First-principles data

| crystal | symmetry | system | method | remark | result |
|---|---|---|---|---|---|
| Nb2CSe2 | - | atomically thin sheet | PBEsol | - | electronic DOS in a window of about ±0.4 eV centered on the Fermi energy 0.227 states/eV per atom |
| Ag3Cu2 | P4mm | (110) surface, 6.1 Å film | r2SCAN+D3(BJ)+SOC | doubtful | electronic DOS in a window of about ±0.2 eV centered on the Fermi energy 0.246 states/eV per atom |
| tetragonal NbWMo14 | P4/mmm | neutral Nb antisite on the Mo site (NbMo) (site 2 of 5), 32 atoms per supercell | HSE03 | - | electronic DOS in a window of about ±0.4 eV centered on the Fermi energy 0.442 states/eV per atom |
| orthorhombic Ba4BiTeO | Cmcm | - | r2SCAN | - | electronic DOS in a window of about ±0.4 eV centered on the Fermi energy 0.674 states/eV per atom |
| orthorhombic Cd4MgHgZn2Te8 | Imm2 | - | HLE16 | - | electron effective mass 0.14 mₑ |
| tetragonal ordered Hf0.6Zr0.4C (110) surface | I4/mmm | 4.6 Å thick layer | SevenNet-0 (machine-learned potential) | - | surface energy 1.7 J/m2 |
| orthorhombic Ca2Ni4InSb3 | C222 | substitutional Ba on the Ca site (BaCa), substitution level 1/6 | HSE06 | doubtful: it includes the strain energy of another functional's geometry | ΔE_sub 0.2 eV |
| hexagonal VSe2 | P6_3/mmc | neutral N at an interstitial site (N_i), 36-atom supercell, V-rich conditions | SevenNet-0 (machine-learned potential) | doubtful: it includes the strain energy of another functional's geometry | defect formation energy 1.4 eV |